DFT results

We ran r²SCAN+rVV10 on MoO2Cl2 on hydroxylated m-ZrO2 (-111) with 2.3 on-top OH, 2.3 bridging OH and 2.3 co-adsorbed H2O molecules per nm² (0.75 intact molecules per nm²) (remark: a bond of the surface opens) and found that its shortest bond from adsorbate Mo to surface O is 2.00 Å, its shortest bond from adsorbate O to surface Zr is 2.23 Å, its shortest H-bond distance r(H···Cl), surface O-H donor is 2.04 Å, its largest Δd(Mo-Cl) on adsorption is 0.324 Å and its largest Δd(Mo-O) on adsorption is 0.089 Å.